cubic InAs (F-43m, No. 216), under a constant hydrostatic pressure of 8 GPa, in tension along [111], other stresses relaxed, stress and strain counted from the hydrostatic state by r²SCAN → distance between the In-As neighbours that the load stretches most (at 12.5% tensile strain) 2.697 Å, distance between the In-As neighbours that the load stretches most (at 15% tensile strain) 2.742 Å, distance between the In-As neighbours that the load stretches most (at 17.5% tensile strain) 2.794 Å, distance between the In-As neighbours that the load stretches most (at 20% tensile strain) 2.849 Å, distance between the In-As neighbours that the load stretches most (at 22.5% tensile strain) 2.902 Å, distance between the In-As neighbours that the load stretches most (at 25% tensile strain) 2.936 Å